{"formula": "CrB-type YSi", "sg": "Cmcm", "xc": "r2SCAN + spin-orbit coupling", "remark": "not checked against measurements", "Fermi surface area (both spin channels included) [Å⁻²]": 17.2, "average carrier speed at the Fermi level [×10⁵ m/s]": 5.20, "density of states at the Fermi level [states/(eV atom)]": 0.476}
{"formula": "δ-Ni2Al3", "sg": "P-3m1", "xc": "r2SCAN + spin-orbit coupling", "remark": "not checked against measurements", "Fermi surface area (both spin channels included) [Å⁻²]": 21.4, "average carrier speed at the Fermi level [×10⁵ m/s]": 8.37, "density of states at the Fermi level [states/(eV atom)]": 0.237}
{"formula": "H-phase Ti2AlC", "xc": "DFT (PBEsol)", "remark": "not checked against measurements", "Fermi surface area (both spin channels included) [Å⁻²]": 18.2, "average carrier speed at the Fermi level [×10⁵ m/s]": 4.99, "density of states at the Fermi level [states/(eV atom)]": 0.316}
{"formula": "V", "sg": "Im-3m", "xc": "RPBE", "remark": "not checked against measurements", "Fermi surface area (both spin channels included) [Å⁻²]": 85.2, "average carrier speed at the Fermi level [×10⁵ m/s]": 4.51, "density of states at the Fermi level [states/(eV atom)]": 1.84}
{"formula": "ε-cobalt monosilicide", "xc": "r2SCAN + spin-orbit coupling", "remark": "not checked against measurements", "Fermi surface area (both spin channels included) [Å⁻²]": 2.66, "average carrier speed at the Fermi level [×10⁵ m/s]": 1.77, "density of states at the Fermi level [states/(eV atom)]": 0.140}
{"formula": "Mo3B2", "sg": "P4/mbm", "xc": "r2SCAN meta-GGA", "remark": "not checked against measurements", "Fermi surface area (both spin channels included) [Å⁻²]": 34.7, "average carrier speed at the Fermi level [×10⁵ m/s]": 6.04, "density of states at the Fermi level [states/(eV atom)]": 0.457}
{"formula": "LaPd2Si2", "sg": "I4/mmm", "xc": "HSE06 hybrid DFT", "remark": "not checked against measurements", "Fermi surface area (both spin channels included) [Å⁻²]": 25.0, "average carrier speed at the Fermi level [×10⁵ m/s]": 8.26, "density of states at the Fermi level [states/(eV atom)]": 0.357}
{"formula": "delta-Pd2Al3", "xc": "r2SCAN + spin-orbit coupling", "remark": "not checked against measurements", "Fermi surface area (both spin channels included) [Å⁻²]": 20.8, "average carrier speed at the Fermi level [×10⁵ m/s]": 10.3, "density of states at the Fermi level [states/(eV atom)]": 0.219}
{"formula": "ZrCuGa", "sg": "P63/mmc", "xc": "LAK", "remark": "not checked against measurements; the lattice has imaginary phonons at 295 K in one or more functionals", "Fermi surface area (both spin channels included) [Å⁻²]": 28.4, "average carrier speed at the Fermi level [×10⁵ m/s]": 4.61, "density of states at the Fermi level [states/(eV atom)]": 0.736}
{"formula": "Mg", "sg": "Im-3m", "xc": "r2SCAN meta-GGA", "remark": "not checked against measurements; the lattice has imaginary phonons at 295 K in one or more functionals", "Fermi surface area (both spin channels included) [Å⁻²]": 33.6, "average carrier speed at the Fermi level [×10⁵ m/s]": 12.7, "density of states at the Fermi level [states/(eV atom)]": 0.387}
{"formula": "LaRh3Si2", "sg": "P6/mmm", "xc": "r2SCAN + spin-orbit coupling", "remark": "not checked against measurements; the lattice has imaginary phonons at 295 K in one or more functionals", "Fermi surface area (both spin channels included) [Å⁻²]": 17.2, "average carrier speed at the Fermi level [×10⁵ m/s]": 8.21, "density of states at the Fermi level [states/(eV atom)]": 0.232}
{"formula": "YNi4Si", "sg": "Cmmm", "case": "with lattice parameters ordered a < b", "xc": "DFT (PBEsol)", "remark": "not checked against measurements", "Fermi surface area (both spin channels included) [Å⁻²]": 28.2, "average carrier speed at the Fermi level [×10⁵ m/s]": 4.33, "density of states at the Fermi level [states/(eV atom)]": 0.607}